| formula | space group | system | method | remark | result |
|---|---|---|---|---|---|
| 4H-silicon carbide | - | aluminum at an interstitial site (Alᵢ), in the most stable geometry along its diffusion pathway | r2SCAN meta-GGA | a rival form or path lies close; not checked against measurements | Ω_rel for q = +1 with EF at the valence-band maximum 14.3 Å^3; relaxation volume (charge state +1, electron reservoir at the CBM) 14.7 Å^3 |
| orthorhombic hafnium oxide | Pca2₁ | silicon-nitrogen pair (SiHf–NO), ground-state structure at each charge state q | r2SCAN meta-GGA | not checked against measurements | Ω_rel for q = -1 with EF at the valence-band maximum 3.8 Å^3; relaxation volume (charge state -1, electron reservoir at the CBM) 2.0 Å^3; strain derivative of the defect formation energy, dE_f/dε, for biaxial tension in the (001) plane, q = -1, EF at the VBM -105 meV/%; rate of change of formation energy with axial tensile strain, stress applied along [100] only, charge -1, electron chemical potential at the valence band maximum -42 meV/% |
| silicon | - | oxygen-nitrogen pair (Oᵢ–N_Si), ground-state structure at each charge state q | HSE06 hybrid DFT | - | defect relaxation volume for q = 0 -7.1 Å^3; min. slope of formation energy vs. (001) biaxial tensile strain across orientational variants of the defect, charge 0 45 meV/%; largest (most positive or least negative) strain derivative of the formation energy among defect orientations, (001) biaxial tension, q = 0 67 meV/%; rate of change of the formation energy with uniaxial-stress tensile strain along [110], q = 0, lowest value over orientations -94 meV/%; strain derivative of the defect formation energy for uniaxial stress along [110] (tensile strain positive), charge state 0, maximum over defect orientations 137 meV/% |